Simulation summary

Q: What does HSE06 give for Ga$_2$InAs$_3$ in Imm2 (external pressure of 1 GPa)?
A: The calculated bandgap is 1.05 eV.